InCdTlI3Br3 in P1 was studied in MACE-MPA-0 (machine-learned potential), where its formation enthalpy equals -0.88 eV atom⁻¹.
Within LDA, PbGa2PdCa in I4mm is found to have a formation enthalpy of -0.53 eV atom⁻¹.
Na2CsGd3S6 in C2/m was studied in SevenNet-0 (machine-learned potential), where its formation enthalpy equals -1.79 eV atom⁻¹.
Within PBEsol, AlYC in Cmcm is found to have a formation enthalpy of -0.45 eV atom⁻¹.